Computed values

crystal & system & method & remark & Δ‡G at 80 °C (greatest increase from the reactants or any preceding local minimum) [kJ mol⁻¹] & log10(k$_{Eyring}$/s⁻¹) per bond at 80 °C with 1 mol/L pre-associated etchant \\
\hline
aqueous cleavage of the Si-H bond of SiH-H on an edge of a ten-atom cage cut from silicon and capped with H, as on a (100) face (a cluster model of silicon) by HF with H3O⁺ & microsolvated by 3 additional H2O, c(preassociated etchant) = 1 mol/L, direct path without an adduct & ωB97M-V/SMD//B3LYP-D4 & this method missed its lab check; the change with temperature is unreliable & 109.3 & -3.3 \\